DFT results

MoFe2Ga4 (space group I4/mmm), (110) surface | r²SCAN | surface energy 1.5 J/m2
NaReSiO6 (space group P2/c) | r²SCAN | density 4.54 g/cm3 | atomisation energy per atom 5.66 eV per atom
Mn3Cu3Ge2 (space group P-6m2) | r²SCAN | compression modulus 96 GPa
KHgP (space group P63/mmc) | HSE06 with spin-orbit coupling | decrease in the HSE06 bandgap on including SOC 0.00 eV
MgPt3O4 (space group Cmmm) | r²SCAN | density 11.03 g/cm3 | formation energy with respect to competing phases 133 meV atom⁻¹ | atomisation energy per atom 4.78 eV per atom
B2 CoGa | r²SCAN | formation energy -0.2 eV per atom; vs experimental value: formation enthalpy -71 kJ/mol (B2)
V3Mn2C4 (space group P-3m1), (0001) face | r²SCAN | work function φ 4.5 eV
Mn4O5(OH)3 (space group P1) | r2SCAN+U | magnetization M 0.0 μ_B/atom